Simulation summary

Formula; Space group; Case; Functional; Surface energy per unit area [J m-2]
ScHf3Si4; Pm; (1 0 0)-oriented surface; r2SCAN meta-GGA; 1.75